[r²SCAN] interstitial carbon at the 48.9° (1 -4 0)/(-10 -2 7) asymmetric Σ51 grain boundary in bcc Mo, site ranked 90 of 123 from the most stable by a learned potential, 0.81 solute atoms per nm²: nearest-neighbour C–Mo spacing (minimum) = 1.97 angstrom, Bader charge of the C solute = -1.55 e, Voronoi volume of the C solute = 9.0 Å3